r2SCAN predicts that an interstitial N atom at the Ti(0001)/CoSi2(111) coincidence interface with Si termination on the CoSi2 side (one solute per 0.86 nm² of interface, lattice-matched at 7:12 surface cells with a 10.9° twist, mismatch strain of -2.2% and -2.2% taken up by Ti) (remark: not checked against measurements; an idealized interface, with no sites tried inside the Ti; the partner has distorted; the host has moments that may be an artifact; the interface was relaxed in a higher electronic state) has a segregation energy of the most favorable segregation site, with respect to an interstitial site in bulk CoSi2 (negative for binding) of -5.75 eV.
r2SCAN predicts that interstitial H at the Σ3 (112)[1-10] symmetric tilt grain boundary in fluorite CoSi2 (1.04 nm² per solute atom) (remark: not checked against measurements) has a segregation energy of the most favorable segregation site, with respect to an interstitial site in bulk CoSi2 (negative for binding) of -0.46 eV.
PBEsol gives interstitial F at the coincidence interface of Si-terminated CoSi2(111) with Si-terminated 3C-SiC(111) (one solute atom per 1.10 nm², matched at 9:13 surface cells, rotated by 13.9°, SiC strained by 1.5% and 1.5%) (remark: not checked against measurements; an idealized interface, with no sites tried inside the SiC) a segregation energy of the most favorable segregation site, with respect to an interstitial site in bulk CoSi2 (negative for binding) of -2.76 eV.
PBEsol predicts that interstitial F at the coincidence interface of Si-terminated CoSi2(111) with N-terminated wurtzite AlN(000-1) (A = 1.10 nm² per solute, coincidence lattice of 9:13 surface meshes, azimuthal rotation 13.9°, AlN strained by 0.7% and 0.7%) (remark: not checked against measurements; an idealized interface, with no sites tried inside the AlN) has a segregation energy of the most favorable segregation site, with respect to an interstitial site in bulk CoSi2 (negative for binding) of -2.76 eV.